Computed values

Ru4GeSi3 (R3) / PET-OMat-S (machine-learned potential) / softest optical mode frequency at q = 0 (negative if unstable) 135.0 1/cm
Ge1 Mg1 N2 (P3m1, #156) / GGA-PBE / softest optical mode frequency at q = 0 (negative if unstable) 156.7 1/cm
Cu2WS4, sheet, +4% uniaxial strain in its plane, at right angles to a shortest lattice vector, other dimensions held / GGA-PBEsol / softest optical mode frequency at q = 0 (negative if unstable) 95.58 1/cm
silver mercury oxide AgHgO (P4/mmm, #123) / GGA-PBE / softest optical mode frequency at q = 0 (negative if unstable) -44.17 1/cm
InGaAlSb3 (Cm) / PET-OMat-S+D3(BJ) (machine-learned potential) / softest optical mode frequency at q = 0 (negative if unstable) 28.00 1/cm
B1 Ga2 In3 N6 (Amm2, #38) / PET-OMAD-S (machine-learned potential) / softest optical mode frequency at q = 0 (negative if unstable) -696.1 1/cm
calcite-type AlBO3 (R-3c) / GGA-PBEsol / softest optical mode frequency at q = 0 (negative if unstable) 314.1 1/cm / ⟨ε_∞⟩ 3.250 / directionally averaged long-wavelength refractive index 1.803 / birefringence (n_e − n_o) -0.081
WMoSe4, sheet, +1% biaxial strain in its plane / GFN1-xTB (tight binding) / softest optical mode frequency at q = 0 (negative if unstable) 86.71 1/cm